Calculated properties

## P42/nmc-phase Hf0.5Zr0.5O2 whose cation sites are 6.25% Co and whose O sites are 3.12% vacant, the vacancies compensating the dopant, unstressed, disorder represented by a single Hf15Zr15Co2O62 quasirandom cell
HSE06 results
remark: not checked against measurements; the tetragonal cell is distorted, and is tetragonal only on average
mean electronic dielectric constant: 4.52

## tetragonal (P42/nmc) ZrO2 with Gd on 6.25% of the cation sites, Si on 3.12% of the cation sites and compensating vacancies on 1.56% of the O sites, stress-free, one quasi-random Zr29Gd2SiO63 cell
r2SCAN results
remark: not checked against measurements
mean electronic dielectric constant: 4.96